Q: What does r2SCAN+rVV10 give for tetragonal (P42/nmc) ZrO2 (clamped to the polar phase's (011) plane at +2% biaxial strain, in its own lowest orientation)?
A: The effective coordination number of Zr is 5.9, the mean bond length of Zr is 2.132 Å, the effective coordination number of O is 3.0 and the mean bond length of O is 2.132 Å.